Simulation summary

According to r2SCAN+rVV10, a surface Ta atom (bonded to 10 Ta, and to Si of the adsorbate; level with the adsorbate-free surface's top heavy atom) beside reacted SiF4 (split into F3Si (on Ta) and F (on Ta)) on pristine Ta(110) (at a coverage of 0.81/nm²) (remark: other products may be lower) has a shortest Ta–Ta bond length of 2.78 angstrom, a largest bond length d(Ta–Ta) of 3.42 angstrom and a tantalum–silicon bond distance to the adsorbate of 2.54 angstrom.